Computed values

PBE+U predicts that Li$_5$VNi$_4$O$_{10}$ [R$\bar{3}$m, #166] has an a of 2.921 Å and a c of 72.16 Å.